Relaxed structures from a DFT study of Ta on W's site next to interstitial H in WS2 (P63/mmc); 2H polytype, at the measured lattice

They can include metastable forms, forms that only their symmetry keeps from distorting, and reference structures, such as a clean host or a free molecule. Many lattices were held, and may come from another functional. Learned potentials proposed many of the starting structures, and made any amorphous part.

A supercell with the defect (1 H, 80 S, 1 Ta and 39 W atoms), relaxed in r2SCAN:
121
Lattice="6.306 -10.9223 0 3.153 0 12.323 -11.0355 -8.1917 0" pbc="T T T"
S -3.155 -18.204 1.514
S -4.732 -15.473 1.514
S -1.579 -15.473 1.515
S -6.309 -12.743 1.514
S -3.154 -12.743 1.514
S -0.002 -12.743 1.515
S 3.151 -12.743 1.514
S -7.885 -10.013 1.514
S -4.731 -10.012 1.512
S -1.578 -10.013 1.516
S 1.574 -10.012 1.515
S 4.727 -10.012 1.514
S -6.308 -7.281 1.514
S -3.155 -7.282 1.514
S -0.002 -7.282 1.515
S 3.15 -7.282 1.514
S -4.732 -4.55 1.515
S -1.579 -4.551 1.514
S 1.574 -4.551 1.514
S -0.002 -1.82 1.514
W -4.731 -17.293 3.08
W -1.578 -17.293 3.081
W -6.308 -14.563 3.08
W -3.155 -14.563 3.081
W -0.002 -14.563 3.081
W -7.884 -11.833 3.08
W -4.731 -11.833 3.079
W -1.578 -11.833 3.082
W 1.575 -11.833 3.081
W 4.728 -11.832 3.08
W -9.461 -9.102 3.08
W -6.308 -9.102 3.08
W -3.155 -9.102 3.081
W -0.002 -9.102 3.082
W 3.151 -9.102 3.081
W -4.731 -6.371 3.081
W -1.578 -6.371 3.081
W 1.575 -6.371 3.081
W -3.154 -3.64 3.081
W -0.002 -3.64 3.08
S -3.154 -18.204 4.647
S -4.731 -15.473 4.647
S -1.578 -15.473 4.648
S -6.308 -12.743 4.647
S -3.156 -12.743 4.647
S -0.001 -12.743 4.648
S 3.152 -12.742 4.647
S -7.884 -10.012 4.647
S -4.732 -10.013 4.646
S -1.579 -10.012 4.649
S 1.576 -10.013 4.647
S 4.728 -10.012 4.647
S -6.307 -7.282 4.647
S -3.154 -7.282 4.647
S -0.002 -7.281 4.647
S 3.151 -7.281 4.647
S -4.731 -4.551 4.647
S -1.578 -4.55 4.647
S 1.575 -4.551 4.647
S -0.001 -1.82 4.647
S -1.572 -17.296 7.674
S -3.151 -14.575 7.674
S 0.008 -14.571 7.674
S 3.157 -14.557 7.673
S -1.572 -11.878 7.653
S -4.73 -11.842 7.675
S 1.587 -11.838 7.675
S 4.737 -11.831 7.674
S -6.313 -9.104 7.673
S -3.198 -9.098 7.651
S 0.056 -9.095 7.651
S 3.172 -9.103 7.673
S 6.316 -9.105 7.672
S -4.735 -6.365 7.668
S 1.595 -6.361 7.669
S 4.737 -6.376 7.674
S -1.57 -6.333 7.661
S 0.01 -3.631 7.673
S 3.158 -3.639 7.674
S 1.58 -0.908 7.672
W -1.571 -15.479 9.242
W 1.583 -15.475 9.242
W -3.157 -12.759 9.242
W 0.015 -12.755 9.242
W 3.161 -12.741 9.242
Ta -1.571 -10.051 9.243
W -4.748 -10.024 9.242
W 1.606 -10.021 9.242
W 4.744 -10.012 9.242
W 7.889 -10.014 9.242
H -1.571 -8.143 9.246
W -6.303 -7.283 9.242
W -3.178 -7.261 9.242
W 0.037 -7.259 9.243
W 3.162 -7.282 9.242
W 6.312 -7.29 9.242
W 4.732 -4.556 9.242
W -1.569 -4.528 9.242
W 1.584 -4.546 9.242
W 0.007 -1.815 9.242
W 3.15 -1.819 9.242
S -1.571 -17.296 10.81
S -3.15 -14.575 10.81
S 0.008 -14.571 10.81
S 3.158 -14.557 10.811
S -1.571 -11.878 10.831
S -4.73 -11.842 10.809
S 1.587 -11.838 10.809
S 4.738 -11.831 10.81
S -6.313 -9.104 10.811
S -3.198 -9.098 10.834
S 0.057 -9.095 10.834
S 3.173 -9.103 10.81
S 6.316 -9.105 10.812
S -4.735 -6.365 10.816
S 1.596 -6.36 10.815
S 4.737 -6.376 10.809
S -1.569 -6.332 10.824
S 0.01 -3.631 10.811
S 3.159 -3.639 10.809
S 1.58 -0.908 10.812
